Calculated properties

## Sc2Al (space group P63/mmc)
DFT-r2SCAN results
a-axis length: 4.891 Å
unit cell dimension c: 6.168 Å
experiment: a = 4.888, c = 6.166 Å (Ni2In type, powder, X-ray diffraction)

## monoclinic ordered Mg0.75Zn0.25O (space group C2/c)
PBEsol+U+D3(BJ) results
computed largest gap near EF: 3.314 eV
computed electronic gap between occupied and empty levels: 3.314 eV

## monoclinic Sn3S4Se2 (space group C2/m), two-dimensional crystal, 1 ML
DFT (LDA) results
VBM depth below vacuum: 6.4 eV

## rhombohedral AsP (space group R-3m), two-dimensional crystal, thickness of 2 layers
PBEsol+D3 results
VBM depth below vacuum: 5.5 eV

## orthorhombic InAlGa2SbAs3 (space group Pmm2)
DFT-PBEsol results
volume per atom: 26 Å³/atom

## triclinic FrGaSSe(100) surface (space group P-1), d_slab = 11.1 Å
DFT-r2SCAN results
computed bandgap: 2.8 eV

## Ti4PtZn (space group P4/mmm), (101) surface, 8.9 Å film
DFT-HSE06 results
remark: doubtful: it includes the strain energy of another functional's geometry
surface energy per unit area: 2.2 J/m^2

## tetragonal Zr2Zn3(100) surface (space group P4/mbm), d_slab = 9.7 Å
DFT-r2SCAN results
DOS near EF (about ±0.2 eV): 0.610 states/eV per atom

## Ni4Zn, slab cut parallel to the (110) plane, ~12 Å thick ({210} of the parent cubic lattice), outermost Ni replaced by Pt
DFT-HSE06 results
DOS near EF (about ±0.2 eV): 0.227 states/eV per atom
spin polarization around the Fermi energy: 2.58 %
largest on-site spin moment: 0.959 μB

## C15 NbCo2 (space group Fd-3m), Ga(Co) center, on 1 of 16 sublattice sites
r²SCAN+rVV10 results
DOS near EF (about ±0.4 eV): 1.346 states/eV per atom

## orthorhombic GeSSe (space group Pmm2), two-dimensional crystal, thickness of 2 layers
optB88-vdW results
cleavage energy Ecl: 0.4 J/m^2

## tetragonal RhSn4 (space group I41/acd)
DFT-PBEsol results
remark: doubtful
DOS near EF (about ±0.4 eV): 0.386 states/eV per atom